{"compound": "Tl3Fe3O3(AsO4)2", "space_group": "C2", "method": "r2SCAN", "formation energy per atom [eV/atom]": -1.36}
{"compound": "K4CuAuBi2", "space_group": "C2/m", "method": "r²SCAN+rVV10", "mass per unit volume [g/cc]": 5.17, "cohesion energy [eV/atom]": 2.48}
{"compound": "ThGe2O6", "space_group": "P6_3/mcm", "method": "r2SCAN", "net magnetic moment μ [μB per atom]": 0.00}
{"compound": "Ni3Cr2B6", "space_group": "Amm2", "method": "r2SCAN", "net magnetic moment μ [μB per atom]": 0.00}